Calculated properties

We ran HISS on Ba2ScBiN6 (P4/mmm) and found that its average volume per atom is 15.9 Å³ per atom.